Computed values

Sn5SiGe6 (P31m), +2% (0001) biaxial strain, out-of-plane dimension fixed
functional: PW91
theoretical band gap: 0.00 eV

pyrochlore LHO
functional: HSE06
theoretical band gap: 5.97 eV
observed: La2Hf2O7 (Fd-3m): band gap = 5.6 eV (film, photoconductivity)